Calculated properties

Crystal  Space group  Case  Theory  Remark  Result
ZnSiAsP  Cc, No. 9  temperature: 300, mass of: P, mass: 74.9  Boltzmann equation in r2SCAN, with P's mass set to 74.9  -  κ_l,avg (300 K, BTE, r2SCAN, mass of one element modified) 24.12 W/(m·K); largest eigenvalue of κ_lat (r2SCAN, phonon BTE, T = 300 K, one element's mass altered) 24.70 W/(m·K); r2SCAN BTE phonon thermal conductivity κ_ph in the direction of poorest heat conduction at room temperature, with one element assigned a different mass 23.63 W/(m·K); κ_lat anisotropy ratio (max/min) at room temperature from the r2SCAN phonon BTE with mass substitution on a single element 1.05; isotopically pure average lattice thermal conductivity at room temperature (r2SCAN, BTE, one element's mass changed) 25.08 W/(m·K); mean relative phonon linewidth at room temperature (BTE, r2SCAN, one element's mass changed) 0.46 %
Al2BiAs  I-42d  temperature: 300, mass of: Bi, mass: 121.8  Boltzmann equation in r2SCAN+rVV10, with Bi's mass set to 121.8  -  κ_l,avg (300 K, BTE, r2SCAN, mass of one element modified) 27.84 W/(m·K); largest eigenvalue of κ_lat (r2SCAN, phonon BTE, T = 300 K, one element's mass altered) 29.11 W/(m·K); r2SCAN BTE phonon thermal conductivity κ_ph in the direction of poorest heat conduction at room temperature, with one element assigned a different mass 25.30 W/(m·K); κ_lat anisotropy ratio (max/min) at room temperature from the r2SCAN phonon BTE with mass substitution on a single element 1.15; isotopically pure average lattice thermal conductivity at room temperature (r2SCAN, BTE, one element's mass changed) 27.84 W/(m·K); mean relative phonon linewidth at room temperature (BTE, r2SCAN, one element's mass changed) 0.32 %
ordered Sr0.5Ca0.5P  P-62m, No. 189  temperature: 300, grain: 20, mass of: Sr, mass: 40.1  Boltzmann equation in r2SCAN, with Sr's mass set to 40.1  -  κ_l,avg (300 K, BTE, r2SCAN, mass of one element modified) 7.73 W/(m·K); largest eigenvalue of κ_lat (r2SCAN, phonon BTE, T = 300 K, one element's mass altered) 8.23 W/(m·K); r2SCAN BTE phonon thermal conductivity κ_ph in the direction of poorest heat conduction at room temperature, with one element assigned a different mass 7.47 W/(m·K); κ_lat anisotropy ratio (max/min) at room temperature from the r2SCAN phonon BTE with mass substitution on a single element 1.10; isotopically pure average lattice thermal conductivity at room temperature (r2SCAN, BTE, one element's mass changed) 7.82 W/(m·K); mean relative phonon linewidth at room temperature (BTE, r2SCAN, one element's mass changed) 1.20 %
Mg3WN4  Pmn21  temperature: 300, mass of: W, mass: 28.0  Boltzmann equation in r2SCAN, with W's mass set to 28  -  κ_l,avg (300 K, BTE, r2SCAN, mass of one element modified) 44.31 W/(m·K); largest eigenvalue of κ_lat (r2SCAN, phonon BTE, T = 300 K, one element's mass altered) 47.82 W/(m·K); r2SCAN BTE phonon thermal conductivity κ_ph in the direction of poorest heat conduction at room temperature, with one element assigned a different mass 40.16 W/(m·K); κ_lat anisotropy ratio (max/min) at room temperature from the r2SCAN phonon BTE with mass substitution on a single element 1.19; isotopically pure average lattice thermal conductivity at room temperature (r2SCAN, BTE, one element's mass changed) 46.86 W/(m·K); mean relative phonon linewidth at room temperature (BTE, r2SCAN, one element's mass changed) 0.62 %
AgCuZnSiTe4  I-4  temperature: 300, mass of: Ag, mass: 197.0  Boltzmann equation in r2SCAN+rVV10, with Ag's mass set to 197  -  κ_l,avg (300 K, BTE, r2SCAN, mass of one element modified) 2.05 W/(m·K); largest eigenvalue of κ_lat (r2SCAN, phonon BTE, T = 300 K, one element's mass altered) 2.22 W/(m·K); r2SCAN BTE phonon thermal conductivity κ_ph in the direction of poorest heat conduction at room temperature, with one element assigned a different mass 1.71 W/(m·K); κ_lat anisotropy ratio (max/min) at room temperature from the r2SCAN phonon BTE with mass substitution on a single element 1.30; isotopically pure average lattice thermal conductivity at room temperature (r2SCAN, BTE, one element's mass changed) 2.08 W/(m·K); mean relative phonon linewidth at room temperature (BTE, r2SCAN, one element's mass changed) 2.08 %
Be2PbSiP4  I-4  temperature: 300, mass of: Pb, mass: 118.7  Boltzmann equation in r2SCAN, with Pb's mass set to 118.7  -  κ_l,avg (300 K, BTE, r2SCAN, mass of one element modified) 34.23 W/(m·K); largest eigenvalue of κ_lat (r2SCAN, phonon BTE, T = 300 K, one element's mass altered) 37.04 W/(m·K); r2SCAN BTE phonon thermal conductivity κ_ph in the direction of poorest heat conduction at room temperature, with one element assigned a different mass 28.61 W/(m·K); κ_lat anisotropy ratio (max/min) at room temperature from the r2SCAN phonon BTE with mass substitution on a single element 1.29; isotopically pure average lattice thermal conductivity at room temperature (r2SCAN, BTE, one element's mass changed) 34.54 W/(m·K); mean relative phonon linewidth at room temperature (BTE, r2SCAN, one element's mass changed) 0.37 %
Al2Se2S  Imm2  temperature: 300, mass of: S, mass: 79.0  Boltzmann equation in r2SCAN, with S's mass set to 79  -  κ_l,avg (300 K, BTE, r2SCAN, mass of one element modified) 10.74 W/(m·K); largest eigenvalue of κ_lat (r2SCAN, phonon BTE, T = 300 K, one element's mass altered) 16.13 W/(m·K); r2SCAN BTE phonon thermal conductivity κ_ph in the direction of poorest heat conduction at room temperature, with one element assigned a different mass 7.36 W/(m·K); κ_lat anisotropy ratio (max/min) at room temperature from the r2SCAN phonon BTE with mass substitution on a single element 2.19; isotopically pure average lattice thermal conductivity at room temperature (r2SCAN, BTE, one element's mass changed) 11.14 W/(m·K); mean relative phonon linewidth at room temperature (BTE, r2SCAN, one element's mass changed) 0.87 %
CdSiN2  Pna21  temperature: 300, mass of: Cd, mass: 24.3  Boltzmann equation in r2SCAN+rVV10, with Cd's mass set to 24.3  -  κ_l,avg (300 K, BTE, r2SCAN, mass of one element modified) 41.71 W/(m·K); largest eigenvalue of κ_lat (r2SCAN, phonon BTE, T = 300 K, one element's mass altered) 44.59 W/(m·K); r2SCAN BTE phonon thermal conductivity κ_ph in the direction of poorest heat conduction at room temperature, with one element assigned a different mass 37.19 W/(m·K); κ_lat anisotropy ratio (max/min) at room temperature from the r2SCAN phonon BTE with mass substitution on a single element 1.20; isotopically pure average lattice thermal conductivity at room temperature (r2SCAN, BTE, one element's mass changed) 42.29 W/(m·K); mean relative phonon linewidth at room temperature (BTE, r2SCAN, one element's mass changed) 0.56 %
ordered MoSe0.5S1.5  P3m1, No. 156  temperature: 300, mass of: Se, mass: 32.1  Boltzmann equation in r2SCAN+rVV10, with Se's mass set to 32.1  -  κ_l,avg (300 K, BTE, r2SCAN, mass of one element modified) 63.23 W/(m·K); largest eigenvalue of κ_lat (r2SCAN, phonon BTE, T = 300 K, one element's mass altered) 93.20 W/(m·K); r2SCAN BTE phonon thermal conductivity κ_ph in the direction of poorest heat conduction at room temperature, with one element assigned a different mass 3.29 W/(m·K); κ_lat anisotropy ratio (max/min) at room temperature from the r2SCAN phonon BTE with mass substitution on a single element 28.32; isotopically pure average lattice thermal conductivity at room temperature (r2SCAN, BTE, one element's mass changed) 75.62 W/(m·K); mean relative phonon linewidth at room temperature (BTE, r2SCAN, one element's mass changed) 0.20 %
BaHfSi3O9  P-6c2, No. 188  temperature: 300, mass of: Ba, mass: 40.0  Boltzmann equation in r2SCAN, with Ba's mass set to 40  -  κ_l,avg (300 K, BTE, r2SCAN, mass of one element modified) 3.66 W/(m·K); largest eigenvalue of κ_lat (r2SCAN, phonon BTE, T = 300 K, one element's mass altered) 4.89 W/(m·K); r2SCAN BTE phonon thermal conductivity κ_ph in the direction of poorest heat conduction at room temperature, with one element assigned a different mass 3.05 W/(m·K); κ_lat anisotropy ratio (max/min) at room temperature from the r2SCAN phonon BTE with mass substitution on a single element 1.60; isotopically pure average lattice thermal conductivity at room temperature (r2SCAN, BTE, one element's mass changed) 3.72 W/(m·K); mean relative phonon linewidth at room temperature (BTE, r2SCAN, one element's mass changed) 1.79 %
CaFe2O4-type SrY2O4  -  temperature: 300, mass of: Sr, mass: 40.1  Boltzmann equation in r2SCAN, with Sr's mass set to 40.1  -  κ_l,avg (300 K, BTE, r2SCAN, mass of one element modified) 4.81 W/(m·K); largest eigenvalue of κ_lat (r2SCAN, phonon BTE, T = 300 K, one element's mass altered) 8.12 W/(m·K); r2SCAN BTE phonon thermal conductivity κ_ph in the direction of poorest heat conduction at room temperature, with one element assigned a different mass 3.08 W/(m·K); κ_lat anisotropy ratio (max/min) at room temperature from the r2SCAN phonon BTE with mass substitution on a single element 2.64; isotopically pure average lattice thermal conductivity at room temperature (r2SCAN, BTE, one element's mass changed) 4.81 W/(m·K); mean relative phonon linewidth at room temperature (BTE, r2SCAN, one element's mass changed) 2.34 %
InV2O5  C2/c, No. 15  temperature: 300, grain: 50, mass of: In, mass: 51.0  Boltzmann equation in r2SCAN, with In's mass set to 51  without scattering by electrons or spins  κ_l,avg (300 K, BTE, r2SCAN, mass of one element modified) 8.51 W/(m·K); largest eigenvalue of κ_lat (r2SCAN, phonon BTE, T = 300 K, one element's mass altered) 9.23 W/(m·K); r2SCAN BTE phonon thermal conductivity κ_ph in the direction of poorest heat conduction at room temperature, with one element assigned a different mass 7.39 W/(m·K); κ_lat anisotropy ratio (max/min) at room temperature from the r2SCAN phonon BTE with mass substitution on a single element 1.25; isotopically pure average lattice thermal conductivity at room temperature (r2SCAN, BTE, one element's mass changed) 8.51 W/(m·K); lattice thermal conductivity along the a axis at room temperature from the Boltzmann transport equation in r2SCAN with the atomic mass of one element changed 7.39 W/(m·K)
K2SiN2  Ibam, No. 72  temperature: 300, mass of: K, mass: 7.0  Boltzmann equation in r2SCAN, with K's mass set to 7  -  κ_l,avg (300 K, BTE, r2SCAN, mass of one element modified) 7.41 W/(m·K); largest eigenvalue of κ_lat (r2SCAN, phonon BTE, T = 300 K, one element's mass altered) 17.23 W/(m·K); r2SCAN BTE phonon thermal conductivity κ_ph in the direction of poorest heat conduction at room temperature, with one element assigned a different mass 2.48 W/(m·K); κ_lat anisotropy ratio (max/min) at room temperature from the r2SCAN phonon BTE with mass substitution on a single element 6.94; isotopically pure average lattice thermal conductivity at room temperature (r2SCAN, BTE, one element's mass changed) 7.44 W/(m·K); mean relative phonon linewidth at room temperature (BTE, r2SCAN, one element's mass changed) 3.17 %
Sr3MoO6  R-3, No. 148  temperature: 300, mass of: Sr, mass: 40.1  Boltzmann equation in r2SCAN, with Sr's mass set to 40.1  -  κ_l,avg (300 K, BTE, r2SCAN, mass of one element modified) 5.28 W/(m·K); largest eigenvalue of κ_lat (r2SCAN, phonon BTE, T = 300 K, one element's mass altered) 5.49 W/(m·K); r2SCAN BTE phonon thermal conductivity κ_ph in the direction of poorest heat conduction at room temperature, with one element assigned a different mass 4.88 W/(m·K); κ_lat anisotropy ratio (max/min) at room temperature from the r2SCAN phonon BTE with mass substitution on a single element 1.13; isotopically pure average lattice thermal conductivity at room temperature (r2SCAN, BTE, one element's mass changed) 5.31 W/(m·K); mean relative phonon linewidth at room temperature (BTE, r2SCAN, one element's mass changed) 2.14 %
AgZnGaTe3  Cm, No. 8  temperature: 300, grain: 20, mass of: Te, mass: 79.0  Boltzmann equation in r2SCAN+rVV10, with Te's mass set to 79  -  κ_l,avg (300 K, BTE, r2SCAN, mass of one element modified) 2.93 W/(m·K); largest eigenvalue of κ_lat (r2SCAN, phonon BTE, T = 300 K, one element's mass altered) 3.41 W/(m·K); r2SCAN BTE phonon thermal conductivity κ_ph in the direction of poorest heat conduction at room temperature, with one element assigned a different mass 2.56 W/(m·K); κ_lat anisotropy ratio (max/min) at room temperature from the r2SCAN phonon BTE with mass substitution on a single element 1.33; isotopically pure average lattice thermal conductivity at room temperature (r2SCAN, BTE, one element's mass changed) 2.95 W/(m·K); mean relative phonon linewidth at room temperature (BTE, r2SCAN, one element's mass changed) 2.88 %
CuIn3P2S2  P-4m2, No. 115  temperature: 300, mass of: S, mass: 127.6  Boltzmann equation in r2SCAN, with S's mass set to 127.6  -  κ_l,avg (300 K, BTE, r2SCAN, mass of one element modified) 5.89 W/(m·K); largest eigenvalue of κ_lat (r2SCAN, phonon BTE, T = 300 K, one element's mass altered) 6.72 W/(m·K); r2SCAN BTE phonon thermal conductivity κ_ph in the direction of poorest heat conduction at room temperature, with one element assigned a different mass 4.21 W/(m·K); κ_lat anisotropy ratio (max/min) at room temperature from the r2SCAN phonon BTE with mass substitution on a single element 1.60; isotopically pure average lattice thermal conductivity at room temperature (r2SCAN, BTE, one element's mass changed) 5.91 W/(m·K); mean relative phonon linewidth at room temperature (BTE, r2SCAN, one element's mass changed) 1.96 %
pyrochlore Lu2Sn2O7  -  temperature: 300, mass of: Lu, mass: 44.0  Boltzmann equation in r2SCAN, with Lu's mass set to 44  -  κ_l,avg (300 K, BTE, r2SCAN, mass of one element modified) 4.07 W/(m·K); largest eigenvalue of κ_lat (r2SCAN, phonon BTE, T = 300 K, one element's mass altered) 4.07 W/(m·K); r2SCAN BTE phonon thermal conductivity κ_ph in the direction of poorest heat conduction at room temperature, with one element assigned a different mass 4.07 W/(m·K); κ_lat anisotropy ratio (max/min) at room temperature from the r2SCAN phonon BTE with mass substitution on a single element 1.00; isotopically pure average lattice thermal conductivity at room temperature (r2SCAN, BTE, one element's mass changed) 4.08 W/(m·K); mean relative phonon linewidth at room temperature (BTE, r2SCAN, one element's mass changed) 5.74 %
Li2MgSnS4  I-4  temperature: 300, mass of: Li, mass: 112.4  Boltzmann equation in r2SCAN, with Li's mass set to 112.4  -  κ_l,avg (300 K, BTE, r2SCAN, mass of one element modified) 4.22 W/(m·K); largest eigenvalue of κ_lat (r2SCAN, phonon BTE, T = 300 K, one element's mass altered) 4.66 W/(m·K); r2SCAN BTE phonon thermal conductivity κ_ph in the direction of poorest heat conduction at room temperature, with one element assigned a different mass 4.01 W/(m·K); κ_lat anisotropy ratio (max/min) at room temperature from the r2SCAN phonon BTE with mass substitution on a single element 1.16; isotopically pure average lattice thermal conductivity at room temperature (r2SCAN, BTE, one element's mass changed) 4.41 W/(m·K); mean relative phonon linewidth at room temperature (BTE, r2SCAN, one element's mass changed) 1.78 %
K2MnSe2  Ibam, No. 72  temperature: 300, mass of: K, mass: 133.0  Boltzmann equation in r2SCAN, with K's mass set to 133  without scattering by spins  κ_l,avg (300 K, BTE, r2SCAN, mass of one element modified) 0.90 W/(m·K); largest eigenvalue of κ_lat (r2SCAN, phonon BTE, T = 300 K, one element's mass altered) 1.34 W/(m·K); r2SCAN BTE phonon thermal conductivity κ_ph in the direction of poorest heat conduction at room temperature, with one element assigned a different mass 0.59 W/(m·K); κ_lat anisotropy ratio (max/min) at room temperature from the r2SCAN phonon BTE with mass substitution on a single element 2.29; isotopically pure average lattice thermal conductivity at room temperature (r2SCAN, BTE, one element's mass changed) 0.90 W/(m·K); lattice thermal conductivity along the a axis at room temperature from the Boltzmann transport equation in r2SCAN with the atomic mass of one element changed 0.76 W/(m·K)
Hf6ON  R-3  temperature: 300, grain: 20, mass of: O, mass: 64.0  Boltzmann equation in r2SCAN, with O's mass set to 64  without scattering by electrons; metallic, and in good metals electrons carry most of the heat; the lattice part leaves out scattering by electrons, so may be too high  κ_l,avg (300 K, BTE, r2SCAN, mass of one element modified) 11.62 W/(m·K); largest eigenvalue of κ_lat (r2SCAN, phonon BTE, T = 300 K, one element's mass altered) 13.15 W/(m·K); r2SCAN BTE phonon thermal conductivity κ_ph in the direction of poorest heat conduction at room temperature, with one element assigned a different mass 10.85 W/(m·K); κ_lat anisotropy ratio (max/min) at room temperature from the r2SCAN phonon BTE with mass substitution on a single element 1.21; isotopically pure average lattice thermal conductivity at room temperature (r2SCAN, BTE, one element's mass changed) 11.84 W/(m·K); lattice thermal conductivity along the a axis at room temperature from the Boltzmann transport equation in r2SCAN with the atomic mass of one element changed 10.85 W/(m·K)
hexagonal GdInO3  -  temperature: 300, mass of: In, mass: 27.0  Boltzmann equation in r2SCAN, with In's mass set to 27  without scattering by spins  κ_l,avg (300 K, BTE, r2SCAN, mass of one element modified) 11.88 W/(m·K); largest eigenvalue of κ_lat (r2SCAN, phonon BTE, T = 300 K, one element's mass altered) 11.96 W/(m·K); r2SCAN BTE phonon thermal conductivity κ_ph in the direction of poorest heat conduction at room temperature, with one element assigned a different mass 11.72 W/(m·K); κ_lat anisotropy ratio (max/min) at room temperature from the r2SCAN phonon BTE with mass substitution on a single element 1.02; isotopically pure average lattice thermal conductivity at room temperature (r2SCAN, BTE, one element's mass changed) 12.03 W/(m·K); lattice thermal conductivity along the a axis at room temperature from the Boltzmann transport equation in r2SCAN with the atomic mass of one element changed 11.96 W/(m·K)
BeCdSn2P4  I-4  temperature: 300, mass of: Be, mass: 112.4  Boltzmann equation in r2SCAN+rVV10, with Be's mass set to 112.4  -  κ_l,avg (300 K, BTE, r2SCAN, mass of one element modified) 25.57 W/(m·K); largest eigenvalue of κ_lat (r2SCAN, phonon BTE, T = 300 K, one element's mass altered) 25.71 W/(m·K); r2SCAN BTE phonon thermal conductivity κ_ph in the direction of poorest heat conduction at room temperature, with one element assigned a different mass 25.30 W/(m·K); κ_lat anisotropy ratio (max/min) at room temperature from the r2SCAN phonon BTE with mass substitution on a single element 1.02; isotopically pure average lattice thermal conductivity at room temperature (r2SCAN, BTE, one element's mass changed) 27.21 W/(m·K); mean relative phonon linewidth at room temperature (BTE, r2SCAN, one element's mass changed) 0.38 %
Ce3Pt3Sb4  I-43d, No. 220  temperature: 300, mass of: Pt, mass: 58.7  Boltzmann equation in r2SCAN, with Pt's mass set to 58.7  -  κ_l,avg (300 K, BTE, r2SCAN, mass of one element modified) 3.46 W/(m·K); largest eigenvalue of κ_lat (r2SCAN, phonon BTE, T = 300 K, one element's mass altered) 3.46 W/(m·K); r2SCAN BTE phonon thermal conductivity κ_ph in the direction of poorest heat conduction at room temperature, with one element assigned a different mass 3.46 W/(m·K); κ_lat anisotropy ratio (max/min) at room temperature from the r2SCAN phonon BTE with mass substitution on a single element 1.00; isotopically pure average lattice thermal conductivity at room temperature (r2SCAN, BTE, one element's mass changed) 3.56 W/(m·K); mean relative phonon linewidth at room temperature (BTE, r2SCAN, one element's mass changed) 1.14 %
Y4Ga4O11  P1, No. 1  temperature: 300, grain: 20, mass of: Ga, mass: 27.0  Boltzmann equation in r2SCAN, with Ga's mass set to 27  -  κ_l,avg (300 K, BTE, r2SCAN, mass of one element modified) 3.37 W/(m·K); largest eigenvalue of κ_lat (r2SCAN, phonon BTE, T = 300 K, one element's mass altered) 3.75 W/(m·K); r2SCAN BTE phonon thermal conductivity κ_ph in the direction of poorest heat conduction at room temperature, with one element assigned a different mass 3.09 W/(m·K); κ_lat anisotropy ratio (max/min) at room temperature from the r2SCAN phonon BTE with mass substitution on a single element 1.21; isotopically pure average lattice thermal conductivity at room temperature (r2SCAN, BTE, one element's mass changed) 3.37 W/(m·K); mean relative phonon linewidth at room temperature (BTE, r2SCAN, one element's mass changed) 3.24 %
CaHgO2  R-3m, No. 166  temperature: 300, mass of: Hg, mass: 40.0  Boltzmann equation in r2SCAN, with Hg's mass set to 40  -  κ_l,avg (300 K, BTE, r2SCAN, mass of one element modified) 21.45 W/(m·K); largest eigenvalue of κ_lat (r2SCAN, phonon BTE, T = 300 K, one element's mass altered) 27.51 W/(m·K); r2SCAN BTE phonon thermal conductivity κ_ph in the direction of poorest heat conduction at room temperature, with one element assigned a different mass 18.41 W/(m·K); κ_lat anisotropy ratio (max/min) at room temperature from the r2SCAN phonon BTE with mass substitution on a single element 1.49; isotopically pure average lattice thermal conductivity at room temperature (r2SCAN, BTE, one element's mass changed) 21.69 W/(m·K); mean relative phonon linewidth at room temperature (BTE, r2SCAN, one element's mass changed) 1.51 %
CuAu-I ordered In0.5Ga0.5As  P-4m2, No. 115  temperature: 300, mass of: In, mass: 69.7  Boltzmann equation in r2SCAN, with In's mass set to 69.7  -  κ_l,avg (300 K, BTE, r2SCAN, mass of one element modified) 26.32 W/(m·K); largest eigenvalue of κ_lat (r2SCAN, phonon BTE, T = 300 K, one element's mass altered) 27.21 W/(m·K); r2SCAN BTE phonon thermal conductivity κ_ph in the direction of poorest heat conduction at room temperature, with one element assigned a different mass 24.54 W/(m·K); κ_lat anisotropy ratio (max/min) at room temperature from the r2SCAN phonon BTE with mass substitution on a single element 1.11; isotopically pure average lattice thermal conductivity at room temperature (r2SCAN, BTE, one element's mass changed) 26.54 W/(m·K); mean relative phonon linewidth at room temperature (BTE, r2SCAN, one element's mass changed) 0.66 %
Mg6SeS5  C2/m, No. 12  temperature: 300, grain: 20, mass of: Se, mass: 32.1  Boltzmann equation in r2SCAN, with Se's mass set to 32.1  -  κ_l,avg (300 K, BTE, r2SCAN, mass of one element modified) 9.50 W/(m·K); largest eigenvalue of κ_lat (r2SCAN, phonon BTE, T = 300 K, one element's mass altered) 10.18 W/(m·K); r2SCAN BTE phonon thermal conductivity κ_ph in the direction of poorest heat conduction at room temperature, with one element assigned a different mass 9.02 W/(m·K); κ_lat anisotropy ratio (max/min) at room temperature from the r2SCAN phonon BTE with mass substitution on a single element 1.13; isotopically pure average lattice thermal conductivity at room temperature (r2SCAN, BTE, one element's mass changed) 9.71 W/(m·K); mean relative phonon linewidth at room temperature (BTE, r2SCAN, one element's mass changed) 1.60 %
MgAl2GeN4  I-42m, No. 121  temperature: 300, mass of: Ge, mass: 118.7  Boltzmann equation in r2SCAN, with Ge's mass set to 118.7  -  κ_l,avg (300 K, BTE, r2SCAN, mass of one element modified) 77.41 W/(m·K); largest eigenvalue of κ_lat (r2SCAN, phonon BTE, T = 300 K, one element's mass altered) 79.17 W/(m·K); r2SCAN BTE phonon thermal conductivity κ_ph in the direction of poorest heat conduction at room temperature, with one element assigned a different mass 73.90 W/(m·K); κ_lat anisotropy ratio (max/min) at room temperature from the r2SCAN phonon BTE with mass substitution on a single element 1.07; isotopically pure average lattice thermal conductivity at room temperature (r2SCAN, BTE, one element's mass changed) 89.41 W/(m·K); mean relative phonon linewidth at room temperature (BTE, r2SCAN, one element's mass changed) 0.26 %
BaCaCoN2  C2/m  temperature: 300, mass of: Ba, mass: 87.6  Boltzmann equation in r2SCAN, with Ba's mass set to 87.6  without scattering by spins  κ_l,avg (300 K, BTE, r2SCAN, mass of one element modified) 5.53 W/(m·K); largest eigenvalue of κ_lat (r2SCAN, phonon BTE, T = 300 K, one element's mass altered) 7.34 W/(m·K); r2SCAN BTE phonon thermal conductivity κ_ph in the direction of poorest heat conduction at room temperature, with one element assigned a different mass 3.75 W/(m·K); κ_lat anisotropy ratio (max/min) at room temperature from the r2SCAN phonon BTE with mass substitution on a single element 1.96; isotopically pure average lattice thermal conductivity at room temperature (r2SCAN, BTE, one element's mass changed) 5.55 W/(m·K); lattice thermal conductivity along the a axis at room temperature from the Boltzmann transport equation in r2SCAN with the atomic mass of one element changed 7.32 W/(m·K)
ordered Mg0.5Cd0.5Se  I-42d, No. 122  temperature: 300, mass of: Mg, mass: 112.4  Boltzmann equation in r2SCAN+rVV10, with Mg's mass set to 112.4  -  κ_l,avg (300 K, BTE, r2SCAN, mass of one element modified) 7.65 W/(m·K); largest eigenvalue of κ_lat (r2SCAN, phonon BTE, T = 300 K, one element's mass altered) 7.87 W/(m·K); r2SCAN BTE phonon thermal conductivity κ_ph in the direction of poorest heat conduction at room temperature, with one element assigned a different mass 7.54 W/(m·K); κ_lat anisotropy ratio (max/min) at room temperature from the r2SCAN phonon BTE with mass substitution on a single element 1.04; isotopically pure average lattice thermal conductivity at room temperature (r2SCAN, BTE, one element's mass changed) 7.87 W/(m·K); mean relative phonon linewidth at room temperature (BTE, r2SCAN, one element's mass changed) 2.06 %
Be2Ge2AsP3  C2, No. 5  temperature: 300, mass of: As, mass: 31.0  Boltzmann equation in r2SCAN, with As's mass set to 31  -  κ_l,avg (300 K, BTE, r2SCAN, mass of one element modified) 56.77 W/(m·K); largest eigenvalue of κ_lat (r2SCAN, phonon BTE, T = 300 K, one element's mass altered) 59.55 W/(m·K); r2SCAN BTE phonon thermal conductivity κ_ph in the direction of poorest heat conduction at room temperature, with one element assigned a different mass 54.02 W/(m·K); κ_lat anisotropy ratio (max/min) at room temperature from the r2SCAN phonon BTE with mass substitution on a single element 1.10; isotopically pure average lattice thermal conductivity at room temperature (r2SCAN, BTE, one element's mass changed) 68.44 W/(m·K); mean relative phonon linewidth at room temperature (BTE, r2SCAN, one element's mass changed) 0.22 %
BaSiO3  R-3m  temperature: 300, mass of: Si, mass: 72.6  Boltzmann equation in r2SCAN, with Si's mass set to 72.6  -  κ_l,avg (300 K, BTE, r2SCAN, mass of one element modified) 3.29 W/(m·K); largest eigenvalue of κ_lat (r2SCAN, phonon BTE, T = 300 K, one element's mass altered) 4.05 W/(m·K); r2SCAN BTE phonon thermal conductivity κ_ph in the direction of poorest heat conduction at room temperature, with one element assigned a different mass 2.91 W/(m·K); κ_lat anisotropy ratio (max/min) at room temperature from the r2SCAN phonon BTE with mass substitution on a single element 1.39; isotopically pure average lattice thermal conductivity at room temperature (r2SCAN, BTE, one element's mass changed) 3.30 W/(m·K); mean relative phonon linewidth at room temperature (BTE, r2SCAN, one element's mass changed) 4.49 %